Calculated properties

F13 K1 Sb4 in I4/m; r2SCAN+rVV10; fraction of antimony s states at the valence band edge 33 %
O6 Sb2 U1 in C2/m; r²SCAN; fraction of antimony s states at the valence band edge 26 %